First-principles data

Calculations on alpha-cristobalite SiO2 (P41212) with BKS (force field) (remark: doubtful) yield an energy relative to the I-42d structure of -27.18 meV/atom.